Calculated properties

When the etch step (*N)2SiF2 + HF(g) + H2O(g) → (*N)SiF3 + *NH + H2O(g) (HF breaking the Si-N back bond, with H2O as the proton's relay; once the site has reacted with 1 HF; the site also has a dative bond to *NH2) on β-Si3N4(0001) with 6.0 NH2 and 6.0 NH per nm² (1.50 nm² cell) is calculated with ωB97M-V//r²SCAN+rVV10 (remark: not checked against measurements; a better way to the gas may need less), the desorption energy (E_des) of the gas-phase product is 0.43 eV. When the etch step (*O)3SiF + HF(g) + NH3(g) → (*O)2SiF2 + *OH + NH3(g) (HF breaking the Si-O back bond, with NH3 as the proton's relay) on α-quartz SiO2(10-10) with 7.6 vicinal silanols per nm² (1.31 nm² surface cell) is calculated with rev-vdW-DF2//r²SCAN+rVV10 (remark: not checked against measurements; a better way to the gas may need less; the reference surface relaxed to a lower form), the desorption energy of the gas-phase product is 0.37 eV. We ran r²SCAN+rVV10 on the etch step (*O)SiF3 + HCl(g) → *OH + SiClF3(g) (HCl breaking the last Si-O back bond; once the site has reacted with 2 HF; the site also has a dative bond to *NH2) on a-Si2N2O with coverages of 1.7 nm⁻² for NH2, 3.4 nm⁻² for OH and 3.4 nm⁻² for NH (Si site (starting bonds F 1.64, F 1.64, F 1.67, N 1.75, O 1.77 Å) whose 1.77 Å bond is broken, cell area 1.18 nm²) (remark: not checked against measurements; includes a rearrangement after desorption; its edge-sharing tetrahedra may be unusually reactive; one patch of a glass that a learned potential made; one site of one small amorphous model; the by-product is still bonded; the reference surface relaxed to a lower form; the surface is metastable, as it has a lower form) and found that its desorption energy of the gas-phase product is -0.13 eV.